Calculations on the gas-phase abstraction SnCl4 + CH3 → SnCl3 + CH3Cl with ωB97X-D3(BJ) yield a Hirshfeld charge on the Sn in the first product of 0.51 e, a C-Cl distance (new bond in the second product) of 1.77 Å, a C-Cl Mayer bond order (new bond in the second product) of 0.97 and a Hirshfeld charge on the C in the second product of -0.08 e.